Computed values

Calculations on monoclinic Na3Mg2MoO6 in C2/m, No. 12 with r2SCAN+U yield a mean Bader basin volume (Na) of 7.7 Å³, a mean Bader basin volume (Mg) of 4.6 Å³, a mean Bader basin volume (Mo) of 9.4 Å³ and a mean Bader basin volume (O) of 14.7 Å³.